Crystal  System  Theory  Remark  Number of electrons transferred from the defect to the electrode (Bader)
single missing O atom in a stack of monoclinic HfO₂(010) between two TiN(001) electrodes with 3.7 further O atoms per nm²  2.0 Å from the electrode's outer plane at interface 2, at a site bonded to 2 Hf + 1 Ti, 9.4×10¹³ per cm²  LAK  one site in one model; the defect moves or rebonds away from this site; includes another atom's leaving its site  1.13